Simulation summary

compound; symmetry; system; method; remark; result
oxygen vacancy near the interface between amorphous Al2O3 and ZnO(11-20); -; 3-coordinate site (bonded to Al) in a-Al2O3, 4.2 Å away from interface 1, electron chemical potential at the ZnO VBM, O2 molecules as reservoir; DFT-r2SCAN; "one site in one model; a lower structure may be missing; not checked against measurements"; formation energy (charge +2) -0.05 eV
reaction Hf(CH3O)(MeCp)2(CH3)* → Hf(CH3O)(MeCp)2* + CH3* on Si-terminated HfSi(210) (axes b < c < a); -; -; RPBE//rev-vdW-DF2; this method puts whole depositions too far uphill; reaction energy (each species adsorbed separately) -0.06 eV
0.5 ML O/W(110) in the (2×1) phase with O in threefold hollows; -; "reaction Si2Cl6 → SiCl3* + SiCl3* (dissociative adsorption; SiCl3 = trichlorosilyl), 1.13 nm² surface cell"; RPBE//r2SCAN+rVV10; not checked against measurements; "reaction energy (from the separated reactants to the product) 1.22 eV; reaction energy (from the separated reactants to the product, at the best site found) 0.38 eV"
monolayer MoS2, with one top S in 16 missing; -; reaction WF6 → WF5* + F* (dissociative adsorption), 1.40 nm² surface cell; HSE06-D3(BJ)//r2SCAN+rVV10; "r2SCAN+rVV10 missed its lab check on barriers; the saddle covers only part of the step"; "activation barrier (from the adsorbed state) 0.81 eV; transition-state energy (relative to the separated reactants) 0.30 eV; reverse barrier 0.49 eV; overall barrier (largest rise from any state to a later one) 0.81 eV"
adsorbed Ni monomer on Cu(111) stretched biaxially by 3%; -; -; DFT-PBEsol; the same calculation in r2SCAN+rVV10 missed its lab check on metal adatoms; adsorption energy from the free atom (negative if bound) -3.582 eV
polar orthorhombic (Pca21) ZrO2 with Ga on 6.25% of the cation sites and compensating vacancies on 1.56% of the O sites; -; (001) film at +2% biaxial strain, one quasi-random Zr30Ga2O63 cell, lowest unconstrained path found for polarization reversal in 32 formula units; HSE06 on r2SCAN+rVV10 geometries; -; computed band gap (at the transition state) 5.2 eV
Si-Cl scission by HF2⁻ (aq., Si(SiH3)3-Cl cluster for post-halogen-etch Si); -; 1 M etchant, 2 more waters treated explicitly, associative channel; PBE0-D3(BJ)/SMD//B3LYP-D4; "this method missed its lab check; rough, as its top isn't a saddle"; "Gibbs energy barrier at 25 °C (largest rise from the reactants or any minimum reached first) 26.0 kJ/mol; log10 of the Eyring rate per bond in s⁻¹ (25 °C, 1 mol/L of etchant) 8.2"
C transport along the coincidence interface of Ir(111) with α-Al2O3(0001), Al-terminated; -; 3:1 lattice match, 30° rotation, strains of -1.1% and -1.1% in Al2O3; DFT-PBEsol; "the same calculation in r2SCAN missed its lab check; an idealized interface; the cell's two interfaces act on each other across the thin layer"; "energy of the substitutional C above the most stable state of C there 0.24 eV; energy of the interstitial C above the most stable state of C there 0.00 eV"
Al(CH3)2Cl adsorbed on Al-terminated θ-CuAl2(001) precovered with 2.2 dmap per nm²; -; 1.83 nm² cell, dmap: 1-dimethylamino-2-propoxide; rev-vdW-DF2; the surface itself rearranges; "longest Al-C bond length within the adsorbate 1.98 Å; Al-Cl bond length within the adsorbate 2.19 Å"
amorphous Ga-Zn oxide (Ga:Zn = 2:1); -; "Ga atom (bonded to 4 O; to 5 O without the defect; 2.72 Å from the defect) at interstitial H (charge -1; as a hydroxyl; nearest metals Ga at 2.3 Å, Zn at 2.5 Å, Ga at 2.7 Å, Zn at 2.8 Å and Ga at 2.9 Å)"; DFT-r2SCAN; "not checked against measurements; a learned potential made the glass; metals trap two of the electrons; without the cell's charged background, about 0.2 eV higher per unit of positive charge; with the core hole its sign may differ"; "initial-state Ga 1s binding-energy shift (relative to its element's mean in the defect-free film) 0.17 eV; initial-state Ga 1s binding-energy shift (relative to the same atom without the defect) 0.35 eV"
wurtzite GaN; P63mc; Be on Ga's site next to Mn on Ga's site, in its lowest form at each charge; DFT-HSE06; "its two charges lie on unlike sites or axes; it may have changed its form; not checked against measurements"; transition level above the valence band top at -2% biaxial strain in the (001) plane (0/-1) 1.513 eV
aqueous [CuBr2(H2O)3]; -; square pyramidal, doublet; ωB97M-V/SMD//B3LYP-D4 with no outer waters; -; "intrinsic atomic orbital charge on Cu 1.27 e; mean intrinsic atomic orbital charge per Br ligand -0.74 e; mean intrinsic atomic orbital charge per water ligand 0.07 e; intrinsic atomic orbital charge on the most positive H 0.434 e; spin population on Cu 0.69"
the reaction CH3OH* → CH3* + OH* on Al-terminated Ni2Al3(10-11); -; -; harmonic transition-state theory on optB88-vdW//rev-vdW-DF2; the same calculation in rev-vdW-DF2 missed its lab check on barriers; "log10 of the forward rate constant in s⁻¹ (200 °C) 5.7; log10 of the forward rate constant in s⁻¹ (300 °C) 7.2; log10 of the forward rate constant in s⁻¹ (400 °C) 8.2; log10 of the backward rate constant in s⁻¹ (300 °C, per site at unit coverages) -14.3; log10 of the reaction probability per collision from the gas (300 °C) -1.0"
bixbyite In2O3; -; silicon–oxygen complex (Si_In–O_i), charge +2, C1 symmetry, local vibrational mode: the 5th highest of 5, in a phonon gap; DFT-r2SCAN; may lie within the host's longitudinal optical band; "share of the mode's kinetic energy (on an O 1.78 Å from the defect's Si) 0.15; share of the mode's kinetic energy (on an O 1.77 Å from the defect's Si) 0.12; share of the mode's kinetic energy (on the defect's Si) 0.08; share of the mode's kinetic energy (on an O 1.74 Å from the defect's Si) 0.08; share of the mode's kinetic energy (on the defect's O) 0.08; share of the mode's kinetic energy (on an O 1.91 Å from the defect's Si) 0.05"
amorphous-phase La2Hf2O7; -; reaction Hf-O + NH3 → Hf-NH2 + H-O of one molecule with one Hf-O bond, product, representative 2.02 Å bond, attacked Hf with 6 O neighbours, leaving O with 2 Hf + 1 La neighbours at 104° and 138° to the bond; r2SCAN+rVV10; "a learned potential made the glass; other bonds change too; the attacked bond doesn't fully break"; "distance from the attacked Hf to the leaving O 2.15 Å; distance from the attacked Hf to the molecule's N 2.26 Å; distance from the molecule's N to the transferred H 2.35 Å; distance from the leaving O to the transferred H 1.01 Å"
theta-Al2O3; -; gallium–vacancy complex (Ga_Al–V_O), charge -1, spin 1/2, on the Al site with 4 O at a mean 1.77 Å and the O site with 3 Al at a mean 1.79 Å, about C1 symmetry, nucleus: O with 4 Al at 1.79 to 2.03 Å, 2.03 Å from the atom with the most spin; r2SCAN on HSE06 geometries; in a test radical the isotropic part was over 25% off the all-electron value; "isotropic ¹⁷O hyperfine coupling a -66.3 MHz; axial ¹⁷O hyperfine coupling b (A∥ = a + 2b) -5.76 MHz"
amorphous In-Ga mixed oxide with a molar In-to-Ga ratio of 1:2; -; "O atom (bonded to 1 In and 2 Ga; to 2 In and 2 Ga without the defect; 3.20 Å from the defect) at an O vacancy holding two H (charge 0; as two H on metals; the missing O was bonded to 2 In and 1 Ga; nearest metals Ga at 1.9 Å, Ga at 2.7 Å, In at 2.9 Å, Ga at 3.2 Å and In at 3.3 Å)"; HSE06 on r2SCAN geometries; "such values missed their lab check; a learned potential made the glass"; quadrupole coupling C_Q of ¹⁷O 4.32 MHz
the reaction Mo(C6H6)2* → Mo(cyclo[CCHCHCHCHCH])(C6H6)* + H* on Mo(321) precovered with 10.8 O per nm²; -; 1.67 nm² cell; r2SCAN+rVV10//rev-vdW-DF2; "the same calculation in rev-vdW-DF2 missed its lab check on clean surfaces' barriers; any barrier to entering the layer is left out"; energy of the transition state relative to the gas-phase reactant -0.94 eV
amorphous In-Zn mixed oxide with a molar In-to-Zn ratio of 1:5; -; O atom (bonded to 2 In and 2 Zn at 1.98 to 2.18 Å), quenched sample no. 4, free of defects; DFT-r2SCAN; "such values missed their lab check; a learned potential made the glass"; "quadrupole coupling C_Q of ¹⁷O 2.73 MHz; field-gradient asymmetry η 0.35"
alpha-quartz SiO2; P3221; boron interstitial defect (B_i), total spin moment of 0 μB in the -1 charge state and 1 μB in the -2 charge state, with a metastable structure in the -2 charge state; DFT-HSE06; such values missed their lab check; "relaxation energy (charge -1, from the geometry of charge -2) 1.30 eV; Huang Rhys factor (charge -1, from the geometry of charge -2) 42; effective phonon energy (charge -1, along the -1/-2 configuration coordinate) 25 meV; relaxation energy (charge -2, from the geometry of charge -1) 1.28 eV; Huang Rhys factor (charge -2, from the geometry of charge -1) 34; effective phonon energy (charge -2, along the -1/-2 configuration coordinate) 30 meV"
hexagonal La2O3; P-3m1; nickel atom occupying a lanthanum lattice site (Ni_La), charge +1, spin 2, about Cs symmetry, nucleus: La with 7 O at 2.32 to 2.68 Å, 5.97 Å from the atom with the most spin; PBEsol on HSE06 geometries; "hardly checked against measurements for such a metal; a lower, rearranged state exists; the isotropic part lacks core polarization"; "isotropic ¹³⁹La hyperfine coupling a -2.77 MHz; axial ¹³⁹La hyperfine coupling b (A∥ = a + 2b) 4.64 MHz"
bare Ni(111) surface; -; ordered monolayer of the thiol C10H5F17S (R-SH → RS* + ½ H2, R = 1H,1H,2H,2H-perfluorodecyl), packing density 2.4 molecules/nm², 1 per supercell; rev-vdW-DF2; not checked against measurements; "reaction energy per molecule (from the uncoated surface and the gas, negative if favourable) -2.39 eV; reaction energy per area (from the uncoated surface and the gas, negative if favourable) -5.7 eV/nm²; work function of the uncoated surface 5.37 eV"
product-side complex on the gas-phase ligand-exchange pathway from HfI4 + Ga(CH3)3 to Hf(CH3)I3 + Ga(CH3)2I; -; spin singlet; ωB97M-V//ωB97X-D3(BJ); not checked against measurements; enthalpy at 298 K relative to the separated reactants -52.3 kJ/mol
first transition state in the aqueous cleavage of the Zr-N bond of ZrF3-NH2 (a cluster model of the oxidised surface of a nitride of Zr) by F⁻; -; "3 further explicit waters, etchant at 1 mol/L, a path on which the metal first binds the new group; at this point: Zr-F forms"; ωB97M-V/SMD//B3LYP-D4; -; "Zr-N Wiberg bond order (bond to the leaving group) 0.34; intrinsic atomic orbital charge on the central Zr 1.82 e; intrinsic atomic orbital charge on the leaving N -0.80 e; Zr-F Wiberg bond order (forming bond) 0.09"
amorphous In-Zn mixed oxide with a molar In-to-Zn ratio of 2:1; -; "Zn atom (bonded to 5 O; to 4 O without the defect; 2.62 Å from the defect) at interstitial H (charge -1; as a hydroxyl; nearest metals Zn at 2.5 Å, Zn at 2.6 Å, In at 2.7 Å, In at 2.8 Å and In at 2.9 Å)"; DFT-r2SCAN; "such values missed their lab check; a learned potential made the glass; metals trap two of the electrons, and in HSE06 such forms are almost never as stable as charge +1; includes a lasting rearrangement of the glass"; "quadrupole coupling C_Q of ⁶⁷Zn -33.0 MHz; field-gradient asymmetry η 0.84"
C2H5SH adsorbed on bare Ru(10-10); -; coverage 1.09 × 10¹⁴ cm⁻², molecular state; r2SCAN+rVV10; "this method missed its lab check; at best metastable, as a reacted form is lower in r2SCAN+rVV10"; adsorption energy (negative if bound) -2.18 eV
baddeleyite (ZrO2); -; hafnium–nitrogen complex (Hf_Zr–N_O), charge +2, spin 1/2, on the O site with 3 Zr at a mean 2.09 Å, about C1 symmetry, nucleus: O with 1 Hf at 2.13 Å and 3 Zr at 2.14 to 2.29 Å, 2.61 Å from the atom with the most spin; PBEsol on HSE06 geometries; -; "isotropic ¹⁷O hyperfine coupling a -2.39 MHz; axial ¹⁷O hyperfine coupling b (A∥ = a + 2b) -2.32 MHz; quadrupole coupling eQVzz/h of ¹⁷O -0.85 MHz; net spin on the atom (in its Voronoi cell) 0.013 electrons"
nitrogen-doped InSb (F-43m) with a dopant concentration of 9.0×10²⁰ atoms/cm³ (6.25% of the antimony replaced); -; ordered doping with neutral centers, lattice parameters constrained to undoped r2SCAN+rVV10 values, excluding spin-orbit coupling; LAK on r2SCAN geometries; "not checked against measurements; the doped cell's gap is inverted; the doped cell is a semimetal"; dopant scattering potential for electrons (rms matrix element times cell volume, between states 0.96 Å⁻¹ apart and 0.72 eV from the band edge) 170 eV Å³
amorphous mixed oxide of indium, gallium and zinc in the atomic proportions 10:1:1; -; "Zn atom (bonded to 5 O; to 4 O without the defect; 2.48 Å from the defect) at interstitial H (charge +1; as a hydroxyl; nearest metals Zn at 2.5 Å, In at 2.8 Å, In at 2.9 Å, In at 2.9 Å and In at 3.0 Å)"; HSE06 on r2SCAN geometries; "such values missed their lab check; a learned potential made the glass"; quadrupole coupling C_Q of ⁶⁷Zn 16.0 MHz
loss of one H atom from adsorbed CH3O to the Ir(100) surface, leaving HCHO* and H*; -; -; optB88-vdW//rev-vdW-DF2; the same calculation in rev-vdW-DF2 missed its lab check; activation barrier from the adsorbed reactant 0.69 eV
Ga2O3 with an amorphous structure; -; "Ga atom (bonded to 4 O; 2.91 Å from the defect) at interstitial H (charge -1; as a hydroxyl; nearest metals Ga at 2.5 Å, Ga at 2.5 Å, Ga at 2.8 Å, Ga at 2.9 Å and Ga at 3.1 Å)"; DFT-r2SCAN; "not checked against measurements; a learned potential made the glass; metals trap two of the electrons; without the cell's charged background, about 0.2 eV higher per unit of positive charge; with the core hole its sign may differ"; "initial-state Ga 1s binding-energy shift (relative to its element's mean in the defect-free film) -0.28 eV; initial-state Ga 1s binding-energy shift (relative to the same atom without the defect) -0.11 eV"
reaction SiH3N(CH3)2* → N(CH3)2* + SiH3* on Si-terminated MnP-type RhSi(011) (axes b < a < c) precovered with 3.8 PF3 per nm²; -; surface cell area 1.58 nm²; harmonic transition-state theory on RPBE//rev-vdW-DF2; "the barrier may be far too high, as the path may not begin at the reactant's lowest pose; only an estimate, as no saddle converged; may be too fast, as any rise to the separated fragments isn't counted"; log10 of the reaction probability per collision from the gas (300 °C, if the layer doesn't block it) -18.7